Calculated properties

SiH(CH₃)₃* → Si(CH₃)₃* + H* on Cu(111)
functional: harmonic transition-state theory on RPBE//rev-vdW-DF2
log10 of the site-normalized backward rate constant in s⁻¹ at unit coverages, 300 °C: 9.9
log10 of the reaction probability per gas-surface collision at 300 °C: -9.5